Computed values

| crystal | symmetry | system | method | remark | result |
|---|---|---|---|---|---|
| Ga3AlP4 | Cm | - | r2SCAN | - | a 13.01 Å; b-axis length 3.848 Å; c-axis lattice parameter 6.663 Å; crystallographic density Dx 3.638 g/cm^3; mean NN distance 2.296 Å; interaxial angle β in the conventional cell 99.83 deg |
| LaPtI | P-3m1 | +1.5% isotropic strain within the (0001) plane | MACE-MPA-0+D3(BJ) (machine-learned potential) | without LO-TO splitting | maximum zone-center phonon frequency (no LO-TO splitting) 158 1/cm |
| Cr2MoMn | R-3m | - | r2SCAN | doubtful | average DOS within approximately ±0.4 eV of the Fermi level 0.684 states/eV per atom; spin polarisation in the vicinity of the Fermi level 49.45 %; maximum zone-centre phonon frequency ω_max of the modelled cell 267.5 1/cm; largest on-site spin moment 3.519 μB |
| Ga3AlB3N7 | R3m | - | PBEsol | - | computed bandgap 2.63 eV |
| Cs2ZnF5 | P4/mmm | - | LDA | - | average volume per atom 18.9 Å3/atom |
| CuCl3 | C2/m | uniaxially strained by -3.6% along [001] | optB88-vdW | - | magnetic moment per atom 0.00 Bohr magnetons per atom |
| InGa2N2As | P3m1 | +2.4% biaxial strain in the (10-10) plane | PBEsol | - | softest optical mode frequency at q = 0 (negative if unstable) 58.75 1/cm |
| MgCN2 | R-3m | -1% isotropic strain within the (11-20) plane | mBEEF | - | E_strained − E_unstrained 2.451 meV/atom; mean in-plane stress (negative in compression) -3.145 GPa |